DFT results

| Compound | Case | Functional | Remark | Result |
|---|---|---|---|---|
| pristine AlN(10$\bar{1}$0) | surface N atom (bonded to 3 Al, and to Ta of the adsorbate; 0.2 Å above the adsorbate-free surface's top heavy atom) beside reacted Ta(NMe2)5 (split into C8H24N4Ta (on Al and N) and C2H6N (on Al)), at a coverage of 0.59/nm² | r2SCAN on r2SCAN+rVV10 geometries | other products may be lower | Bader charge of N (ground state) -2.06 e; Bader charge of N (with the core hole, counting its charge) -1.61 e |
| β-Si$_{3}$N$_{4}$ (0001) facet functionalized with NH$_{2}$ at 6.0/nm² and NH at 6.0/nm² | N atom (in Cl5H5HfN3Si2; bonded to 2 H and Hf; accepting an H bond from N) of the adsorbed product of the step Hf-N-H* + Si2Cl6 → Hf-N-Si(SiCl3)Cl2* + HCl (earlier: HfCl4 binds at N-H and loses Cl as HCl, then NH3 replaces the grafted group's Cl with NH2, releasing HCl (three times); SiCl3 = trichlorosilyl), at a coverage of 0.67/nm² | r2SCAN on r2SCAN+rVV10 geometries | the product may have lower forms | Bader charge of N (ground state) -1.39 e; Bader charge of N (with the core hole, counting its charge) -1.24 e; adsorbate's gain of Bader electrons with the core hole (which overstates the charge transfer) 0.19 |
| hydroxylated anatase TiO2(001), with 4.7 terminal OH per nm² | N atom (in C11H24N3Zr; bonded to H, 2 C and Zr) of reacted ZrCp(NMe2)3 (turned into C11H24N3Zr (with H from the slab, on O)), coverage 0.78 per nm² | r2SCAN on r2SCAN+rVV10 geometries | the real surface's full reconstruction is left out; other products may be lower | Bader charge of N (ground state) -1.19 e; Bader charge of N (with the core hole, counting its charge) -1.20 e; adsorbate's gain of Bader electrons with the core hole (which overstates the charge transfer) 0.07 |
| pristine MgO(100) | N atom (bonded to 2 C and W, and to Mg of the surface; one of 2 alike) of intact adsorbed W(NtBu)2(NMe2)2, at a coverage of 0.57/nm² | r2SCAN on r2SCAN+rVV10 geometries | - | Bader charge of N (ground state) -1.27 e; Bader charge of N (with the core hole, counting its charge) -1.21 e; adsorbate's gain of Bader electrons with the core hole (which overstates the charge transfer) 0.13 |
| hydroxylated α-cristobalite SiO$_{2}$(101) (single silanols, 4.9 OH/nm²) | N atom (in a molecule with no bond to the surface; bonded to 2 H and C; accepting an H bond from O, donating an H bond to O) of intact adsorbed ethylenediamine, at a coverage of 0.61/nm² | r2SCAN on r2SCAN+rVV10 geometries | - | Bader charge of N (ground state) -1.20 e; Bader charge of N (with the core hole, counting its charge) -1.23 e; adsorbate's gain of Bader electrons with the core hole (which overstates the charge transfer) 0.12 |
| c-BN | C-Mg pair (CB–MgB), charge state 0 | r2SCAN | - | Bader charge of N (one atom 1.0 Å from the defect's centre) -1.83 e; Bader charge of N (mean over 2 atoms 2.0 Å from the defect's centre) -1.76 e; Bader charge of B (mean over 2 atoms 2.2 Å from the defect's centre) 2.20 e; Bader charge of N (mean over 2 atoms 2.2 Å from the defect's centre) -2.24 e; Bader charge of N (one atom 2.7 Å from the defect's centre) -1.78 e; Bader charge of B (mean over 2 atoms 2.9 Å from the defect's centre) 2.19 e |
| hydroxylated m-ZrO$_{2}$($\bar{1}$11) slab with 4.5 bridge-bonded OH per nm² of surface | N atom (bonded to 2 C and Zr; one of 2 alike) of intact adsorbed Zr(NEtMe)4, at a coverage of 0.75/nm² | r2SCAN on r2SCAN+rVV10 geometries | a bond of the surface opens | Bader charge of N (ground state) -1.27 e; Bader charge of N (with the core hole, counting its charge) -1.20 e; adsorbate's gain of Bader electrons with the core hole (which overstates the charge transfer) 0.20; range of the initial-state N 1s shifts over the like atoms (highest less lowest) 0.10 eV |
| pristine TiN(100) | N atom (bonded to 2 H and C, and to Ti of the surface) of intact adsorbed MeNH2, at a coverage of 0.86/nm² | r2SCAN on r2SCAN+rVV10 geometries | - | Bader charge of N (ground state) -1.24 e; Bader charge of N (with the core hole, counting its charge) -1.39 e; adsorbate's gain of Bader electrons with the core hole (which overstates the charge transfer) 0.73 |
| hydroxylated ($\bar{1}$11) face of monoclinic-phase HfO$_{2}$ bearing 2.3 terminal and 2.3 bridging OH groups per square nanometer | N atom (in C10H24N3W; bonded to C and W) of the adsorbed product of the step O-H* + W(NtBu)2(NMe2)2 → O-W(NtBu)2(NMe2)* + HNMe2, at a coverage of 0.76/nm² | r2SCAN on r2SCAN+rVV10 geometries | the product may have lower forms | Bader charge of N (ground state) -1.17 e; Bader charge of N (with the core hole, counting its charge) -1.08 e; adsorbate's gain of Bader electrons with the core hole (which overstates the charge transfer) 0.29 |
| hydroxyl-covered α-Al$_{2}$O$_{3}$(0001) bearing 5.1 bridging and 5.1 terminal OH per nm² | N atom (in C4H13N2Si; bonded to 2 C and Si; accepting an H bond from O) of the adsorbed product of the step O-H* + SiH(NMe2)3 → O-SiH(NMe2)2* + HNMe2, at a coverage of 0.73/nm² | r2SCAN on r2SCAN+rVV10 geometries | the product may have lower forms | Bader charge of N (ground state) -1.49 e; Bader charge of N (with the core hole, counting its charge) -1.32 e; adsorbate's gain of Bader electrons with the core hole (which overstates the charge transfer) 0.16 |